{"formula": "InSbS", "sg": "#12", "xc": "r2SCAN+D3(BJ)", "V/N [Å^3/atom]": 30}